Calculations on zinc-blende AlP [F-43m, no. 216] with DFT-PBE yield a static dielectric constant ε0 of 10. Experiment gives AlP (F-43m) a static permittivity of 9.6 (cubic).
Calculations on the (1 0 0) facet of monoclinic PtPd intermetallic [C2/m, no. 12] (film thickness 13.7 Å) with DFT-PBEsol yield a near-Fermi-level density of states (DOS, window half-width ≈ 0.2 eV) of 2.148 states/eV per atom.